β-SiC, F_C center, 3C polytype, charge +2, spin 1/2, about C3v symmetry, nucleus: C with 4 Si at 1.87 to 1.89 Å, 3.57 Å from the atom with the most spin, mean of 3 alike by HSE (remark: probably depends on the cell's size) => isotropic ¹³C hyperfine coupling constant 11.9 MHz, dipolar ¹³C hyperfine coupling constant T (A∥ = a_iso + 2T) 0.07 MHz, spin density integrated over the atom's Voronoi cell 0.002 electrons, N_s↑ − N_s↓ in the atom's PAW sphere 0.002 electrons